Simulation summary

With r2SCAN meta-GGA, we obtain for a (110) slab of BiO4Ru (C2/c) (O-terminated, with Bi beneath) a work function of 5.11 eV.
With r2SCAN meta-GGA, we obtain for the (100) surface of Ba2Pd3AgIn4 (P-4m2) (ending in BaPd2In2 over BaPdAgIn2) a work function of 3.42 eV.
Calculations on a (01-12) slab of delafossite CuEuO2 (O-terminated, with EuCu beneath) with r2SCAN meta-GGA yield a work function of 4.23 eV.
With r2SCAN meta-GGA, we obtain for the (01-12) surface of CuGePS (R3m) (ending in PS over CuGe) a work function of 6.17 eV.